Calculated properties

1. Ni3MnSc2 (P6_3/mmc): DFT (r2SCAN) total magnetic moment per atom 0.59 μ_B/atom
2. CmIr3P (I4mm): DFT (r2SCAN) reflectance at a wavelength of 450 nm 51 %, reflectance at a wavelength of 550 nm 53 %, reflectance at a wavelength of 633 nm 56 %, reflectance at a wavelength of 650 nm 57 %
3. Sn4IrRhCa2 (Amm2): DFT (r2SCAN) unscreened intraband plasma energy 4.02 eV, lowest unscreened intraband plasma energy over electric-field directions 3.45 eV, lowest plasmon excitation energy 14.86 eV, solar absorptance αs (opaque) 47 %, luminous transmittance of a 10 nm thick film 32 %, width of the energy range where the principal components of Re ε differ in sign 0.00 eV
4. InAgAs2Se6 (P-31c): r²SCAN+rVV10 Ag 4d orbital occupancy per atom 9.9, centre of gravity of the occupied Ag 4d states with respect to the top of the valence band -3.05 eV, In 5s orbital occupancy per atom 1.0, centre of gravity of the occupied In 5s states with respect to the top of the valence band -6.14 eV, In 5p orbital occupancy per atom 1.6, As 4s orbital occupancy per atom 1.5
5. Pd3NiTiZr2As4 (Pm): DFT (r2SCAN) N_4d(EF) of Zr in states/(eV·Zr atom) 0.15, N_3d(EF) of Ti in states/(eV·Ti atom) 0.33, N_3d(EF) of Ni in states/(eV·Ni atom) 0.17, N_4d(EF) of Pd in states/(eV·Pd atom) 0.063, N_4s(EF) of As in states/(eV·As atom) 0.003, N_4p(EF) of As in states/(eV·As atom) 0.069
6. Ni4GeSi3 (Pm): DFT (r2SCAN) germanium electric field gradient (Vzz) -5.27 ×10²¹ V/m², germanium electric field gradient (EFG) asymmetry parameter 0.89, Ge NQCC (absolute value) 25.0 MHz, highest ν_NQR(Ge) 3.88 MHz
7. Ca6Sb3P (P21/c): r²SCAN+rVV10 band gap pressure coefficient -32.2 meV/GPa, calculated bandgap volume deformation potential αV 1.16 eV, calculated dE_g^dir/d ln V 1.16 eV, hydrostatic bulk modulus 36.1 GPa
8. LiZn2ReN4 (Pmn21): DFT (r2SCAN) Zn NQCC (absolute value) 2.25 MHz, highest ν_NQR(Zn) 0.601 MHz, rhenium electric field gradient (Vzz) -8.70 ×10²¹ V/m², rhenium electric field gradient (EFG) asymmetry parameter 0.40, Re NQCC (absolute value) 408 MHz, highest ν_NQR(Re) 119 MHz
9. PdZr6C4 (Cmcm): DFT (r2SCAN) Im ε_inter at ħω = 3 eV 12, Im ε_inter at ħω = 5 eV 9.4
10. C6H17AsN2O5 (P-1): r²SCAN+rVV10 energy offset between the first and second valence bands 0.00 eV
11. PaTlGeO5 (C2/c): DFT (r2SCAN) Tl 6s orbital occupancy per atom 1.9, centre of gravity of the occupied Tl 6s states with respect to the top of the valence band -2.44 eV, Tl 6p orbital occupancy per atom 0.5, centre of gravity of the occupied Tl 6p states with respect to the top of the valence band -2.62 eV, Pa 6d orbital occupancy per atom 1.6, centre of gravity of the occupied Pa 6d states with respect to the top of the valence band -3.75 eV
12. Pt8Ba2As (Amm2): DFT (r2SCAN) Re(ε) at 633 nm -3.9, imaginary permittivity ε″ at 633 nm 23
13. Ga2Au2La (I4/mmm): DFT (r2SCAN) reflectance at a wavelength of 450 nm 44 %, reflectance at a wavelength of 550 nm 58 %, reflectance at a wavelength of 633 nm 59 %, reflectance at a wavelength of 650 nm 60 %
14. ScBi2Ba3O9 (P-3m1): DFT (r2SCAN) ωp 1.90 eV, r.m.s. Fermi speed 3.84 ×10⁵ m/s, product of resistivity and mean free path 58.6 ×10⁻¹⁶ Ω m², lowest plasma frequency ωp 0.87 eV, maximum plasma frequency 2.24 eV, ρ × λ (best axis) 44.6 ×10⁻¹⁶ Ω m²
15. GaPt3Y2Si4 (P-4m2): DFT (r2SCAN) yttrium electric field gradient (Vzz) 4.04 ×10²¹ V/m², yttrium electric field gradient (EFG) asymmetry parameter 0.36, gallium electric field gradient (Vzz) -7.28 ×10²¹ V/m², gallium electric field gradient (EFG) asymmetry parameter 0.00, Ga NQCC (absolute value) 30.1 MHz, highest ν_NQR(Ga) 15.0 MHz
16. Lu6Ge4O17 (P2/c): DFT (r2SCAN) average QTAIM charge of Lu 2.25 e, average QTAIM charge of Ge 2.48 e, average QTAIM charge of O -1.38 e